First-principles data

## barytocalcite barium calcium carbonate, La<sub>Ca</sub> center
r²SCAN with HSE06 band edges results
remark: further charges may be stable
transition level (1+/1-) above E<sub>v</sub>: 4.83 eV
transition level (1+/1-) below E<sub>c</sub>: 1.89 eV
double acceptor level (1-/2-) above E<sub>v</sub>: 5.76 eV
double acceptor level (1-/2-) below E<sub>c</sub>: 0.96 eV
triple acceptor level (2-/3-) above E<sub>v</sub>: 5.84 eV
triple acceptor level (2-/3-) below E<sub>c</sub>: 0.88 eV

## BBa<sub>2</sub>S<sub>6</sub> (P2<sub>1</sub>/c)
r²SCAN+rVV10 results
E_above_hull: 6 meV/atom
E<sub>coh</sub>: 4.57 eV per atom
calculated density: 3.51 g cm⁻³

## anticotunnite lithia, S<sub>O</sub> center, in the growth limit that most favours this defect
r²SCAN with HSE06 band edges results
remark: further charges may be stable
defect formation energy E^f for a mid-gap Fermi level: 1.94 eV

## (001)-oriented O<sub>7</sub>Sn<sub>2</sub>Sr<sub>3</sub> surface (I4/mmm), O termination above Sr
r2SCAN meta-GGA results
perpendicular relaxation of the outermost oxygen atoms away from the slab's central plane: -0.01 angstrom

## Ba<sub>4</sub>N<sub>4</sub>Ti (P-1), C<sub>N</sub> center, 2i Wyckoff site with reduced coordinates (0.08, 0.64, 0.14)
HSE06 hybrid DFT results
remark: further charges may be stable
triple donor level (3+/2+) above E<sub>v</sub>: 0.40 eV
triple donor level (3+/2+) below E<sub>c</sub>: 1.27 eV
transition level (2+/0) above E<sub>v</sub>: 0.83 eV
transition level (2+/0) below E<sub>c</sub>: 0.84 eV
acceptor level (0/1-) above E<sub>v</sub>: 0.96 eV
acceptor level (0/1-) below E<sub>c</sub>: 0.71 eV

## Ca<sub>4</sub>N<sub>4</sub>Ti (P-1), Sm<sub>Ca</sub> center, 2i Wyckoff site with reduced coordinates (0.27, 0.52, 0.93)
HSE06 hybrid DFT results
remark: 4f levels left out
donor level (1+/0) above E<sub>v</sub>: 2.39 eV
donor level (1+/0) below E<sub>c</sub>: 0.09 eV

## BaCa2Te3 (P-3m1), (10-11) surface, ending in half a plane of Te over Ca, Te and Ba
r²SCAN+rVV10 results
perpendicular relaxation of the outermost tellurium atoms away from the slab's central plane: -0.07 angstrom

## gallium(III) arsenide (GaAs), O<sub>As</sub>-Be<sub>Ga</sub> associate
HSE06 hybrid DFT results
remark: shallow levels aren't counted
highest stable charge state: 0 e